DFT results

Calculations on polar orthorhombic (Pca21) ZrO2 ((011) film at 0% biaxial strain) with r²SCAN+rVV10 yield a mean q$_{B}$(Zr) of 2.69 e and a mean q$_{B}$(O) of -1.35 e.